First-principles data

Crystal; Space group; System; Theory; Remark; Result; observed
ScGaAlN3; P3m1, trigonal; +5.4% shear, axes [0001] and [11-20]; HSE06; -; calculated smallest direct gap 3.096 eV; -
LaZrSbO6; P312, trigonal; -; PBEsol+SOC; -; calculated smallest direct gap 3.228 eV; -
Na4GaBr5; C2/m; on the lattice of Na4GaI5; GW (G0W0@r2SCAN); -; calculated smallest direct gap 5.658 eV; -
Rb3TcO4; I-42m, tetragonal; [100] axis strained uniaxially by +1%; HSE06; -; "calculated smallest direct gap 2.611 eV; energy relative to the unstrained cell 0.268 meV/atom; uniaxial stress, positive in tension 0.437 GPa"; -
Ca3Mg6Sb2PAs3; P31m, trigonal; -; sX-LDA; -; "calculated smallest direct gap 1.664 eV; hole mass (harmonic mean over directions) 0.276 m_e"; -
Ba3ZrTi2O9; Amm2; +1% biaxial strain in the (001) plane; GW (G0W0@r2SCAN); -; calculated smallest direct gap 3.687 eV; -
C10H4Br4N2; Cc; -; HISS; -; calculated smallest direct gap 4.678 eV; -
Cu2CdSiS4; Pmn21; -; r²SCAN; -; calculated smallest direct gap 1.446 eV; band gap = 2.45 eV (orthorhombic)
C13H6F4O4S; P212121, orthorhombic; -; HSE06+D3(BJ); -; calculated smallest direct gap 3.763 eV; -
Au2BiScSe4; Amm2; -; WC; -; calculated smallest direct gap 0.171 eV; -
4H-stannic sulfide; P63mc, hexagonal; [11-20] axis strained uniaxially by +2%; LDA; -; calculated smallest direct gap 1.395 eV; unstrained SnS2 (CdI2 type (C6), P-3m1): smallest direct gap = 2.88 eV (direct transition, optical absorption)
lithium tetraselenophosphate (Li3PSe4); Pmn21, orthorhombic; -2.4% biaxial strain in (010), no Poisson relaxation; HSE06; -; "calculated smallest direct gap 2.962 eV; mean in-plane stress, positive in tension -1.634 GPa"; -
Ag3Cd2AsO6; C2/m; -; LDA (VWN); doubtful: the gap is so narrow that the bands may be crossed or inverted; calculated smallest direct gap 0.054 eV; -
ordered Hg0.2Mg0.8S; I-4, tetragonal; [110] axis strained uniaxially by +3%; PBEsol; -; calculated smallest direct gap 2.256 eV; -
ordered Sn0.5Si0.375Ge0.125; P3m1, trigonal; +0.75% (0001) biaxial strain; HSE06; -; "calculated smallest direct gap 0.670 eV; energy relative to the unstrained cell 1.391 meV/atom; mean in-plane stress, positive in tension 1.130 GPa"; -
Na3NbS2Se2; Cmm2; -; LDA+SOC; -; calculated smallest direct gap 2.553 eV; -
SnCN2; R-3m, rhombohedral; -; HSE06; -; calculated smallest direct gap 2.307 eV; -
AgCuZnSiSe4; I-4, tetragonal; -; HSE06; -; "calculated smallest direct gap 1.468 eV; median energy of the optical transitions 6.061 eV"; -
C2H2N2S; Pnma, orthorhombic; under 2 GPa pressure; HSE06+D3(BJ); -; calculated smallest direct gap 3.237 eV; -
SrCd2As2; P-3m1, trigonal; +1.6% strain along the [0001] axis, no transverse cell relaxation; r²SCAN; -; calculated smallest direct gap 0.596 eV; -
C6H11AuCl2S3; P212121; +1% uniaxial strain along [001]; DD-RSH-CAM; -; calculated smallest direct gap 6.390 eV; -
Te2O3F2; P-1; +1.2% uniaxial strain along [100]; HSE06+D3(BJ); -; "calculated smallest direct gap 4.800 eV; median energy of the optical transitions 8.371 eV"; -
Pb3Si3N8; P-6, hexagonal; -; r2SCAN0; -; calculated smallest direct gap 2.058 eV; -
Ba4As2O; I4mm; -; evGW0@r2SCAN; -; calculated smallest direct gap 1.397 eV; -
CaTiPb2O6; F-43m, cubic; fixed SrTiPb2O6 cell; PBEsol+U; -; calculated smallest direct gap 1.766 eV; -
RbNbP2O8; C2/m, monoclinic; -; HSE06; -; calculated smallest direct gap 4.394 eV; -
BaSnCl4; P4/mmm, tetragonal; -; PBEsol; -; calculated smallest direct gap 3.296 eV; -
K2AuCuSe2; C2/m, monoclinic; +1.5% biaxial strain in (010), no Poisson relaxation; HSE06; -; "calculated smallest direct gap 2.456 eV; energy relative to the unstrained cell 3.027 meV/atom; mean in-plane stress, positive in tension 0.812 GPa"; -
HfSn2SSe5; P3m1, trigonal; -; B3PW91; -; calculated smallest direct gap 2.022 eV; -
ordered Sn0.5Si0.5N; Ima2, orthorhombic; under 5 GPa pressure; GW (G0W0@r2SCAN); -; calculated smallest direct gap 2.088 eV; -
Hg3HfSe2Br6; P21/c, monoclinic; -; HSE12s; -; calculated smallest direct gap 3.362 eV; -
Y2HfO5; Cmcm, orthorhombic; -1.2% (001) biaxial strain; PBEsol; -; calculated smallest direct gap 4.413 eV; -